{"formula": "Mg4Pt5Al", "sg": "P4/mmm", "case": "In substituting for Al, 1 in 4", "xc": "GGA-PBEsol", "substitution energy [eV]": 1.8}
{"formula": "Cu2CrGaO4", "sg": "C2/m, monoclinic", "case": "Pb atom occupying a Cu lattice site (PbCu), 1 out of 8", "xc": "r2SCAN meta-GGA", "computed energy separation between the highest filled and lowest empty states [eV]": 0.000}
{"formula": "Ti2NbZn3", "sg": "P4/mmm, tetragonal", "case": "Ta atom occupying a Ti lattice site (TaTi), 1 out of 8", "xc": "HSE06 hybrid DFT", "electronic DOS in a window of about ±0.4 eV centered on the Fermi energy [states/eV per atom]": 0.572}
{"formula": "Ti2GaC MAX phase", "sg": "P63/mmc, hexagonal", "case": "Pb atom occupying a Ti lattice site (PbTi), 1 out of 16", "xc": "r²SCAN+SOC", "electronic DOS in a window of about ±0.4 eV centered on the Fermi energy [states/eV per atom]": 0.351}